Q: What does PBEsol ΔSCF on HSE06 geometries give for a Hf atom (bonded to 6 O at 1.94 to 2.27 Å; 3.5 Å from the defect's centre; 1.2 Å into the amorphous HfO2 from the interface) at interstitial H (charge +1; 4.6 Å into the amorphous HfO2 from the interface) in a stack of a-HfO2/a-SiO2 stack (remark: atoms' shifts narrowly missed their lab check; one small model of the interface; the frozen core made Hf's shifts 21% too large in test molecules)?
A: The hafnium 4f binding energy minus its average over the interior of the amorphous HfO2 lacking the defect is 0.50 eV, the Hf 4f core-level shift in the initial-state approximation, relative to the average for atoms inside the amorphous HfO2 in the absence of the defect is 0.34 eV and the Hf 4f binding energy shift arising from final-state effects, relative to the average line inside the amorphous HfO2 in the absence of the defect is 0.16 eV.

Q: What does HSE06 ΔSCF give for a Hf atom (bonded to 7 O at 2.09 to 2.34 Å; 4.9 Å into the amorphous HfO2 from the SiO2/HfO2 interface nearest the channel's upper face) in a stack of Al-doped HfO2/SiO2/Si(001) (remark: atoms' shifts narrowly missed their lab check; one small model of the interface; a final state kept from drawing electrons into an empty level; the frozen core made Hf's shifts 21% too large in test molecules)?
A: The E_B − ⟨E_B⟩ for Hf 4f (average taken inside the amorphous HfO2) is 0.06 eV.